First-principles data

Task: estimate the optB86b-vdW on r2SCAN geometries result for dissolved Ti in TaSi2 (P6222) (rich limits set by the pure elements or spontaneous vacancies, ignoring other compounds) (remark: not checked against measurements).
Answer: equilibrium interstitial diffusion activation energy Q in the Ta-rich limit, measured from its lowest-energy site 5.35 eV and equilibrium interstitial diffusion activation energy Q in the Si-rich limit, measured from its lowest-energy site 6.71 eV

Task: estimate the r2SCAN meta-GGA result for dissolved W in IrO2 (P42/mnm) (rich limits set by the pure elements or spontaneous vacancies, ignoring other compounds) (remark: not checked against measurements).
Answer: equilibrium interstitial diffusion activation energy Q in the Ir-rich limit, measured from its lowest-energy site 6.69 eV and equilibrium interstitial diffusion activation energy Q in the O-rich limit, measured from its lowest-energy site 9.55 eV

Q: What does optB86b-vdW on r2SCAN geometries give for Ni in solid solution in ZrB2 (P6/mmm) (chemical-potential range limited by precipitation of the pure elements or by vacancies forming spontaneously, without other compounds as competing phases) (remark: not checked against measurements; may not be converged with the cell's size; this route is in doubt)?
A: The equilibrium interstitial diffusion activation energy Q in the Zr-rich limit, measured from its lowest-energy site is 6.85 eV and the equilibrium interstitial diffusion activation energy Q in the B-rich limit, measured from its lowest-energy site is 5.85 eV.

Q: What does r2SCAN meta-GGA give for Ge in solid solution in CoSi2 (Fm-3m) (chemical-potential range limited by precipitation of the pure elements or by vacancies forming spontaneously, without other compounds as competing phases) (remark: not checked against measurements; a lower, disordered structure isn't counted; this route is in doubt)?
A: The equilibrium interstitial diffusion activation energy Q in the Co-rich limit, measured from its lowest-energy site is 4.95 eV and the equilibrium interstitial diffusion activation energy Q in the Si-rich limit, measured from its lowest-energy site is 4.34 eV.

Q: What does PBEsol on r2SCAN geometries give for dissolved Au in TiN (Fm-3m) (rich limits set by the pure elements or spontaneous vacancies, ignoring other compounds) (remark: not checked against measurements)?
A: The equilibrium interstitial diffusion activation energy Q in the Ti-rich limit, measured from its lowest-energy site is 8.33 eV and the equilibrium interstitial diffusion activation energy Q in the N-rich limit, measured from its lowest-energy site is 8.87 eV.

Task: estimate the PBEsol on r2SCAN geometries result for Mg in solid solution in NiSi (Pnma) (chemical-potential range limited by precipitation of the pure elements or by vacancies forming spontaneously, without other compounds as competing phases) (remark: not checked against measurements).
Answer: equilibrium interstitial diffusion activation energy Q in the Ni-rich limit, measured from its lowest-energy site 5.04 eV and equilibrium interstitial diffusion activation energy Q in the Si-rich limit, measured from its lowest-energy site 3.86 eV

Task: estimate the RPBE on r2SCAN geometries result for Ag in solid solution in HfN (Fm-3m) (chemical-potential range limited by precipitation of the pure elements or by vacancies forming spontaneously, without other compounds as competing phases) (remark: not checked against measurements).
Answer: equilibrium interstitial diffusion activation energy Q in the Hf-rich limit, measured from its lowest-energy site 8.49 eV and equilibrium interstitial diffusion activation energy Q in the N-rich limit, measured from its lowest-energy site 9.26 eV

Q: What does RPBE on r2SCAN geometries give for Cu in solid solution in WN (Pm-3m) (chemical-potential range limited by precipitation of the pure elements or by vacancies forming spontaneously, without other compounds as competing phases) (remark: not checked against measurements; this route is in doubt)?
A: The equilibrium interstitial diffusion activation energy Q in the W-rich limit, measured from its lowest-energy site is 4.04 eV and the equilibrium interstitial diffusion activation energy Q in the N-rich limit, measured from its lowest-energy site is 4.04 eV.

Q: What does PBEsol on r2SCAN geometries give for dissolved Al in Ta4N3 (I4/mmm) (an ordered alloy, rich limits set by the pure elements or spontaneous vacancies, ignoring other compounds) (remark: not checked against measurements)?
A: The equilibrium interstitial diffusion activation energy Q in the Ta-rich limit, measured from its lowest-energy site is 8.29 eV and the equilibrium interstitial diffusion activation energy Q in the N-rich limit, measured from its lowest-energy site is 9.29 eV.

Task: estimate the PBEsol on r2SCAN geometries result for dissolved Ru in Ta (Im-3m) (remark: the same calculation in r2SCAN missed its lab check; this route is in doubt).
Answer: equilibrium activation energy for diffusion by the interstitial mechanism, relative to its most stable site 4.74 eV

Task: estimate the PBEsol on r2SCAN geometries result for Ni in solid solution in Mo2C (Pbcn) (chemical-potential range limited by precipitation of the pure elements or by vacancies forming spontaneously, without other compounds as competing phases) (remark: not checked against measurements).
Answer: equilibrium interstitial diffusion activation energy Q in the Mo-rich limit, measured from its lowest-energy site 3.52 eV and equilibrium interstitial diffusion activation energy Q in the C-rich limit, measured from its lowest-energy site 3.82 eV

Q: What does PBEsol on r2SCAN geometries give for dissolved Ru in NbN (P-6m2) (rich limits set by the pure elements or spontaneous vacancies, ignoring other compounds) (remark: not checked against measurements)?
A: The equilibrium interstitial diffusion activation energy Q in the Nb-rich limit, measured from its lowest-energy site is 8.45 eV and the equilibrium interstitial diffusion activation energy Q in the N-rich limit, measured from its lowest-energy site is 11.12 eV.

Task: estimate the r2SCAN meta-GGA result for Mo in solid solution in Ti5Si3 (P63/mcm) (chemical-potential range limited by precipitation of the pure elements or by vacancies forming spontaneously, without other compounds as competing phases) (remark: not checked against measurements; a lower, disordered structure isn't counted; this route is in doubt).
Answer: equilibrium interstitial diffusion activation energy Q in the Ti-rich limit, measured from its lowest-energy site 3.18 eV and equilibrium interstitial diffusion activation energy Q in the Si-rich limit, measured from its lowest-energy site 4.48 eV

Task: estimate the r2SCAN meta-GGA result for Ag in solid solution in TiC (Fm-3m) (chemical-potential range limited by precipitation of the pure elements or by vacancies forming spontaneously, without other compounds as competing phases) (remark: not checked against measurements).
Answer: equilibrium interstitial diffusion activation energy Q in the Ti-rich limit, measured from its lowest-energy site 7.24 eV and equilibrium interstitial diffusion activation energy Q in the C-rich limit, measured from its lowest-energy site 6.44 eV

Task: estimate the RPBE on r2SCAN geometries result for Pd in solid solution in TiSi2 (Fddd) (chemical-potential range limited by precipitation of the pure elements or by vacancies forming spontaneously, without other compounds as competing phases) (remark: not checked against measurements).
Answer: equilibrium interstitial diffusion activation energy Q in the Ti-rich limit, measured from its lowest-energy site 2.61 eV and equilibrium interstitial diffusion activation energy Q in the Si-rich limit, measured from its lowest-energy site 2.92 eV

Q: What does optB86b-vdW on r2SCAN geometries give for dissolved Co in MoP (P-6m2) (rich limits set by the pure elements or spontaneous vacancies, ignoring other compounds) (remark: not checked against measurements)?
A: The equilibrium interstitial diffusion activation energy Q in the Mo-rich limit, measured from its lowest-energy site is 2.64 eV and the equilibrium interstitial diffusion activation energy Q in the P-rich limit, measured from its lowest-energy site is 4.01 eV.

Task: estimate the r2SCAN meta-GGA result for dissolved W in TaN (P-6m2) (rich limits set by the pure elements or spontaneous vacancies, ignoring other compounds) (remark: not checked against measurements).
Answer: equilibrium interstitial diffusion activation energy Q in the Ta-rich limit, measured from its lowest-energy site 14.75 eV and equilibrium interstitial diffusion activation energy Q in the N-rich limit, measured from its lowest-energy site 17.41 eV

Task: estimate the r2SCAN meta-GGA result for dissolved Sn in Ti2N (P42/mnm) (rich limits set by the pure elements or spontaneous vacancies, ignoring other compounds) (remark: not checked against measurements).
Answer: equilibrium interstitial diffusion activation energy Q in the Ti-rich limit, measured from its lowest-energy site 2.99 eV and equilibrium interstitial diffusion activation energy Q in the N-rich limit, measured from its lowest-energy site 5.20 eV

Task: estimate the RPBE on r2SCAN geometries result for Sn in solid solution in Ta2N (P-31m) (chemical-potential range limited by precipitation of the pure elements or by vacancies forming spontaneously, without other compounds as competing phases) (remark: not checked against measurements).
Answer: equilibrium interstitial diffusion activation energy Q in the Ta-rich limit, measured from its lowest-energy site 6.74 eV and equilibrium interstitial diffusion activation energy Q in the N-rich limit, measured from its lowest-energy site 7.92 eV

Task: estimate the PBEsol on r2SCAN geometries result for Pt in solid solution in WSi2 (I4/mmm) (chemical-potential range limited by precipitation of the pure elements or by vacancies forming spontaneously, without other compounds as competing phases) (remark: not checked against measurements; may not be converged with the cell's size; this route is in doubt).
Answer: equilibrium interstitial diffusion activation energy Q in the W-rich limit, measured from its lowest-energy site 6.52 eV and equilibrium interstitial diffusion activation energy Q in the Si-rich limit, measured from its lowest-energy site 7.24 eV

Q: What does r2SCAN meta-GGA give for dissolved Ru in ZrN (Fm-3m) (rich limits set by the pure elements or spontaneous vacancies, ignoring other compounds) (remark: not checked against measurements)?
A: The equilibrium interstitial diffusion activation energy Q in the Zr-rich limit, measured from its lowest-energy site is 5.07 eV and the equilibrium interstitial diffusion activation energy Q in the N-rich limit, measured from its lowest-energy site is 6.48 eV.

Task: estimate the PBEsol on r2SCAN geometries result for dissolved Cu in W (Pm-3n) (remark: the same calculation in r2SCAN missed its lab check).
Answer: equilibrium activation energy for diffusion by the interstitial mechanism, relative to its most stable site 5.30 eV

Q: What does PBEsol on r2SCAN geometries give for Cu in solid solution in TaC (Fm-3m) (chemical-potential range limited by precipitation of the pure elements or by vacancies forming spontaneously, without other compounds as competing phases) (remark: not checked against measurements)?
A: The equilibrium interstitial diffusion activation energy Q in the Ta-rich limit, measured from its lowest-energy site is 6.18 eV and the equilibrium interstitial diffusion activation energy Q in the C-rich limit, measured from its lowest-energy site is 5.94 eV.

Task: estimate the RPBE on r2SCAN geometries result for dissolved Ag in Zr (P63/mmc) (remark: the same calculation in r2SCAN missed its lab check).
Answer: equilibrium activation energy for diffusion by the interstitial mechanism, relative to its most stable site 2.52 eV

Task: estimate the r2SCAN meta-GGA result for Ru in solid solution in Nb (Im-3m) (remark: this method missed its lab check).
Answer: equilibrium activation energy for diffusion by the interstitial mechanism, relative to its most stable site 3.49 eV

Q: What does PBEsol on r2SCAN geometries give for Ti in solid solution in MoSi2 (I4/mmm) (chemical-potential range limited by precipitation of the pure elements or by vacancies forming spontaneously, without other compounds as competing phases) (remark: not checked against measurements; may not be converged with the cell's size; this route is in doubt)?
A: The equilibrium interstitial diffusion activation energy Q in the Mo-rich limit, measured from its lowest-energy site is 6.65 eV and the equilibrium interstitial diffusion activation energy Q in the Si-rich limit, measured from its lowest-energy site is 8.40 eV.

Q: What does r2SCAN meta-GGA give for Si in solid solution in Ta4N5 (I4/m) (chemical-potential range limited by precipitation of the pure elements or by vacancies forming spontaneously, without other compounds as competing phases) (remark: not checked against measurements)?
A: The equilibrium interstitial diffusion activation energy Q in the Ta-rich limit, measured from its lowest-energy site is 4.46 eV and the equilibrium interstitial diffusion activation energy Q in the N-rich limit, measured from its lowest-energy site is 6.42 eV.

Task: estimate the r2SCAN meta-GGA result for Ru in solid solution in Mo2N (I41/amd) (chemical-potential range limited by precipitation of the pure elements or by vacancies forming spontaneously, without other compounds as competing phases) (remark: not checked against measurements; the host's order may not be its lowest; the perfect host can distort, which makes this less sure; a lower, rearranged form of the interstitial may be missing; a lower, disordered structure isn't counted; this route is in doubt).
Answer: equilibrium interstitial diffusion activation energy Q in the Mo-rich limit, measured from its lowest-energy site 6.11 eV and equilibrium interstitial diffusion activation energy Q in the N-rich limit, measured from its lowest-energy site 6.13 eV

Task: estimate the optB86b-vdW on r2SCAN geometries result for Ru in solid solution in Nb4N3 (I4/mmm) (chemical-potential range limited by precipitation of the pure elements or by vacancies forming spontaneously, without other compounds as competing phases) (remark: not checked against measurements).
Answer: equilibrium interstitial diffusion activation energy Q in the Nb-rich limit, measured from its lowest-energy site 6.33 eV and equilibrium interstitial diffusion activation energy Q in the N-rich limit, measured from its lowest-energy site 8.34 eV

Q: What does optB86b-vdW on r2SCAN geometries give for dissolved Mo in Nb2N (P-31m) (rich limits set by the pure elements or spontaneous vacancies, ignoring other compounds) (remark: not checked against measurements; a lower, disordered structure isn't counted; this route is in doubt)?
A: The equilibrium interstitial diffusion activation energy Q in the Nb-rich limit, measured from its lowest-energy site is 6.77 eV and the equilibrium interstitial diffusion activation energy Q in the N-rich limit, measured from its lowest-energy site is 8.35 eV.

Q: What does PBEsol on r2SCAN geometries give for dissolved Ni in WC (P-6m2) (rich limits set by the pure elements or spontaneous vacancies, ignoring other compounds) (remark: not checked against measurements)?
A: The equilibrium interstitial diffusion activation energy Q in the W-rich limit, measured from its lowest-energy site is 5.60 eV and the equilibrium interstitial diffusion activation energy Q in the C-rich limit, measured from its lowest-energy site is 6.09 eV.

Task: estimate the PBEsol on r2SCAN geometries result for Si in solid solution in W2C (P-31m) (chemical-potential range limited by precipitation of the pure elements or by vacancies forming spontaneously, without other compounds as competing phases) (remark: not checked against measurements).
Answer: equilibrium interstitial diffusion activation energy Q in the W-rich limit, measured from its lowest-energy site 3.43 eV and equilibrium interstitial diffusion activation energy Q in the C-rich limit, measured from its lowest-energy site 3.54 eV